Simulation summary

compound, symmetry, theory, ρ (I ∥ a) at 300 K [μΩ-cm], ρ (I ∥ c) at 300 K [μΩ-cm]
NdPt5, P6/mmm, r2SCAN meta-GGA, 30, 15